Computed values

An O atom (in C6H20HfN3O3Sn; bonded to Sn and Hf; accepting an H bond from O) of the adsorbed product of the step Hf-O-H* + Sn(NMe2)4 → Hf-O-Sn(NMe2)3* + HNMe2 (earlier: HfCl4 binds at O-H and loses Cl as HCl, then H2O replaces the grafted group's Cl with OH, releasing HCl (three times)) on α-cristobalite SiO2(101) with 4.9 single silanols per nm² (coverage 0.61 per nm²) was studied in PBEsol ΔSCF on r²SCAN+rVV10 geometries (remark: its lab check passed, but had no case like this; the product may have lower forms), where its O 1s binding energy (referenced to the vacuum level of the adsorbate-free surface, calibrated to one measured line) equals 535.92 eV and its XPS chemical shift of O 1s from the substrate component equals -2.02 eV.
Within HSE06 ΔSCF on r²SCAN+rVV10 geometries, a surface O atom (bonded to Hf, and to W of the adsorbate; 0.6 Å above the adsorbate-free surface's top heavy atom) beside reacted WF6 (split into F5W (on Hf and O) and F (on Hf)) on pristine (-111) facet of m-HfO2 (coverage 0.76 per nm²) (remark: its lab check passed, but had no case like this; other products may be lower) is found to have an O 1s binding energy (referenced to the vacuum level of the adsorbate-free surface, calibrated to one measured line) of 536.08 eV and a XPS chemical shift of O 1s from the substrate component of 0.59 eV.